How well do first-principles methods describe cubic Laves phase LaMg2?

Superconducting temperature
- calculated, r2SCAN, by McMillan's formula: 1.1 K
- calculated, anisotropic Eliashberg theory in r2SCAN: 1 K
- calculated, isotropic Eliashberg theory in r2SCAN: 1 K
- calculated, r2SCAN, by Allen and Dynes formula: 1.1 K
- calculated, r2SCAN: 0.97 K
- experiment: 1.05 K (C15)

Lattice constant a
- calculated, PBE: 8.779 Å
- calculated, r2SCAN: 8.783 Å
- calculated, PBEsol: 8.683 Å
- experiment: 8.787 Å (Cu2Mg type)
- experiment: 8.73 Å (C15)

Band gap
- calculated, r2SCAN: 0.00 eV
- calculated, AM05: 0.00 eV
- calculated, PBEsol+SOC: 0.00 eV
- calculated, PBEsol: 0.00 eV
- calculated, HSE06: 0.00 eV
- calculated, PBE: 0.00 eV
- calculated, rSCAN: 0.00 eV
- calculated, MS2: 0.00 eV
- calculated, optPBE-vdW: 0.00 eV
- experiment: 0 eV (C15, a metal, no gap)